Ba2TlNbO6 (I4/m) by MACE-MPA-0 (machine-learned potential) → cell volume per atom 15.7 A^3/atom
ordered Sn$_{0.25}$Ge$_{0.5}$Si$_{0.25}$O$_2$ (Cmmm), -0.8% uniaxial strain along [010] by HSE06@PBE → calculated energy gap 3.81 eV
Li2YbErF8 (I-4) by SevenNet-0 (machine-learned potential) → cell volume per atom 12.2 A^3/atom
CrZr$_8$ (I4/mmm) by MACE-MPA-0 (machine-learned potential) (remark: without LO-TO splitting) → highest Γ-point phonon frequency 136 cm^-1